adsorbate-free Ru(0001) against model SiOCH (methylated a-SiO$_{2}$, 2.8 Si-bound CH$_{3}$ and 1.4 OH per square nanometre), initial uptake of (2,4-dimethylpentadienyl)(ethylcyclopentadienyl)ruthenium after the inhibitor aniline (100 Pa; a full layer wherever it stays), precursor at 10 Pa
functional: transition-state theory on optB88-vdW//r2SCAN+rVV10 (no better than guessing on published processes)
remark: r2SCAN+rVV10 missed its lab check on sticking probabilities; first steps on ideal surfaces, not a film's selectivity; one patch of a glass that a learned potential made; the slab may have a lower form; this approach missed its lab check on selectivity; uptake on Ru(0001) may be too high; uptake on SiOCH is rough
lg of the substrate-to-substrate uptake rate ratio, Ru(0001) divided by SiOCH, T = 250 °C: 7.7
lg of the substrate-to-substrate uptake rate ratio, Ru(0001) divided by SiOCH, T = 350 °C: 6.6